Computed values

H-terminated Ge(100)-(2×1) with one H per dimer atom, reaction Ge-H* + AlMe3 → Ge-Me* + AlHMe2 (ligand's swap with surface hydrogen), lateral cell area of 1.28 nm²; r²SCAN+rVV10; R(Ge-C) in the transition-state geometry, new bond 2.48 angstrom; R(Al-H) in the transition-state geometry, new bond 1.69 angstrom; R(Ge-H) in the transition-state geometry, bond broken 1.81 angstrom; R(Al-C) in the transition-state geometry, bond broken 2.09 angstrom; lower bound on the magnitude of the imaginary frequency at the transition state 174 cm⁻¹